{"formula": "amorphous In-Ga-Zn oxide (In:Ga:Zn = 2:1:3)", "case": "Zn atom (with a share of the trapped electrons; neighbours O at 1.92, 2.03 and 2.11 Å; nearest metal In at 2.49 Å; 4.28 Å from the defect) at interstitial H (charge -1; as a hydroxyl; nearest metals In at 2.3 Å, In at 2.5 Å, Zn at 2.5 Å, Zn at 2.6 Å and Zn at 2.7 Å)", "xc": "HSE06 ΔSCF on r2SCAN geometries", "remark": "not checked against measurements; a learned potential made the glass; metals trap two of the electrons, and in HSE06 such forms are almost never as stable as charge +1; without the cell's charged background, about 0.2 eV higher per unit of positive charge", "EB(Zn 2p) − ⟨EB(Zn 2p, defect-free film)⟩ [eV]": -0.05}
{"formula": "transition state for diffusion of O into the Si/Ti-terminated C54-TiSi2(131) surface", "case": "axes a < b < c, the most weakly bound atom of an adsorbed layer of 9.5 O atoms/nm² (7 per cell), with the others left on the surface, between its most stable site on the surface and that up to 2.15 Å deep", "xc": "rev-vdW-DF2", "Δr_max of the host atoms (due to all O in the cell) [Å]": 1.21, "elastic energy stored in the cell's host lattice by all its oxygen atoms [eV]": 3.12}
{"formula": "monoclinic ZrO2", "sg": "P21/c", "case": "Ni on Zr's site, net spin 2 μB at charge +2 and 1 μB at charge +1, in a metastable form at charge +2", "xc": "HSE06", "remark": "the same atoms are lower as another defect; the host also self-traps holes; such energies were too low in their lab check", "vertical photoionization energy for hole emission from charge state +2 [eV]": 1.51}
{"formula": "gas-phase reaction LaCp2(NEt2) → LaCp2 + NEt2", "xc": "a collision-limit estimate on CCSD(T)//PBE0-D3(BJ)", "remark": "not checked against measurements; a large T1 diagnostic", "log10 of the upper limit to the high-pressure-limit rate constant (s⁻¹) at 200 °C": -18.4, "log10 of the upper limit to the high-pressure-limit rate constant (s⁻¹) at 300 °C": -11.6, "log10 of the upper limit to the high-pressure-limit rate constant (s⁻¹) at 400 °C": -6.8}
{"formula": "diamond cubic silicon", "sg": "Fd-3m", "case": "Sb–Se complex (Sb_Si–Se_Si), charge 0, spin 1/2, about C3v symmetry, nucleus: Se with 3 Si at 2.42 Å, part of the defect, 2.42 Å from the atom with the most spin", "xc": "DD-PBE0 on HSE06 geometries", "remark": "probably depends on the cell's size; the isotropic part lacks core polarization", "A_iso(⁷⁷Se) [MHz]": 703, "⁷⁷Se dipolar hyperfine constant T (A∥ = A_iso + 2T) [MHz]": 15.5}
{"formula": "bare Mo(110)", "case": "F atom (bonded to C, and to Mo of the surface; one of 2 alike) of intact adsorbed CF3, coverage 0.89 per nm²", "xc": "RPBE ΔSCF on r2SCAN+rVV10 geometries", "remark": "its lab check passed, but had no case like this", "BE(F 1s) relative to the Fermi edge with single-line experimental calibration [eV]": 686.27}
{"formula": "low-cristobalite SiO2(101) (single-silanol coverage: 4.9 nm⁻²)", "case": "band of the symmetric Ru-C stretch of CH bonded to two C and Ru (one mode per cell) at the reacting site before the step O-Ru(C5H5)* + H2O → O-Ru(OH)* + CpH (earlier: RuCp2 binds at O-H and loses Cp as CpH), 1.6 nm² surface cell", "xc": "PBEsol", "mean length of the bonds involved in the stretch [Å]": 2.103}
{"formula": "theta-alumina", "case": "Mg–Si complex (Mg_Al–Si_Al), C1-symmetric defect with net charge 0", "xc": "RPBE at r2SCAN's lattice", "average distance between the defect Si atom and 4 neighboring O atoms [Å]": 1.651}
{"formula": "(10-10) face of AlN whose topmost Al atoms each carry one NH2 and whose topmost N atoms each carry one H", "case": "band of the bend of NH bonded to Al and Hf (mixed with the Hf-N stretch of NH bonded to Al and Hf; the higher in wavenumber of 2 such; one mode per cell) at the reacting site after the step N-H* + HfCl4 → N-HfCl3* + HCl, 0.9 nm² surface cell", "xc": "PBEsol", "remark": "not checked against measurements; the product may have lower forms", "IR intensity per cell from the dynamic dipole normal to the surface [km/mol]": 53}
{"formula": "C vacancy with added 4 H near the interface of nitrided SiO2 on the polar faces of 4H-SiC", "case": "3.8 Å into the 4H-SiC from interface 1 (4H-SiC Si face (0001), SiO2 nitrided)", "xc": "HISS", "remark": "one site in one model; a metastable level in HSE06; the same calculation in HSE06 missed its lab check", "(+2/+1) charge transition level above the VBM of 4H-SiC [eV]": 1.92, "(+1/0) charge transition level above the VBM of 4H-SiC [eV]": 0.03}
{"formula": "antipolar orthorhombic Hf0.5Zr0.5O2 (space group Pbca) in which lanthanum substitutes for 6.25% of the cations and hydrogen for 3.12% of the anions", "case": "σ = 0, single SQS configuration, Hf15Zr15La2O62H2", "xc": "r2SCAN+rVV10", "ECN(O)": 3.4, "average bond length lav of O [Å]": 2.146, "ECN(H)": 2.9, "average bond length lav of H [Å]": 2.105}
{"formula": "reaction Zr(CH3CH(CH2)CH3)I3* → Zr(CH3C(CH2)CH3)I3* + H* on Al-terminated D023-ZrAl3(110)", "xc": "harmonic transition-state theory on r2SCAN+rVV10//rev-vdW-DF2", "remark": "the same calculation in rev-vdW-DF2 missed its lab check on barriers; the barrier may be too low, as DFT didn't follow the whole path", "log₁₀ of the forward rate constant kf (s⁻¹) at 200 °C": 8.5, "log₁₀ of the forward rate constant kf (s⁻¹) at 300 °C": 9.3, "log₁₀ of the forward rate constant kf (s⁻¹) at 400 °C": 9.8, "common logarithm of the rate constant of the back reaction in s⁻¹ per site, at 300 °C and unit coverages": 8.8}
{"formula": "undercoordinated O with one Si neighbor near the interface of amorphous SiO2 on monolayer MoS2", "case": "1.6 Å into the amorphous SiO2 from interface 1, total charge 0, reaction: O-H + H′2 → O-H′ + HH′", "xc": "HISS", "remark": "one path at one site in one model; the same calculation in HSE06 missed its lab check", "ETS − EIS [eV]": 2.32, "reverse energy barrier [eV]": 2.31, "EFS − EIS [eV]": 0.00}
{"formula": "a-InGaO (In:Ga = 1:1)", "case": "O atom (bonded to 3 In; 2.67 Å from the defect) at interstitial H (charge -1; as a hydroxyl; nearest metals Ga at 2.6 Å, In at 2.6 Å, In at 2.6 Å, Ga at 3.1 Å and In at 3.2 Å)", "xc": "HSE06 on r2SCAN geometries", "remark": "such values missed their lab check; a learned potential made the glass; it may ionize in a larger cell; metals trap two of the electrons, and in HSE06 such forms are almost never as stable as charge +1; includes a lasting rearrangement of the glass", "¹⁷O quadrupolar coupling constant C_Q [MHz]": 5.64}
{"formula": "vacuum-separated Hf0.5Zr0.5O2 (010) slab containing 6 cation planes and constructed from the non-centrosymmetric orthorhombic structure (space group Pca2_1)", "case": "polar axis c, Hf and Zr in alternate planes, 2×1 cell, bare, doped with 2 N for O and 1 O vacancy per 53 Å² cell, dopants in the middle layers", "xc": "r2SCAN+rVV10", "remark": "not checked against measurements; the doped film is only metastable; includes a rearrangement of a face", "solution energy with NH3 consumed and H2O released [eV per N]": 2.836, "absolute change on doping in the vacuum-level difference between the two faces [eV]": 0.01}
{"formula": "Al(N(CH3)2)(acac) adsorbed on Al/Cu-terminated θ-CuAl2(101)", "case": "acac: acetylacetonate", "xc": "RPBE//rev-vdW-DF2", "remark": "the same calculation in rev-vdW-DF2 missed its lab check", "formation energy (reference states: Al(s), CH4(g), H2O(g), NH3(g), H2(g)) [eV]": 6.71}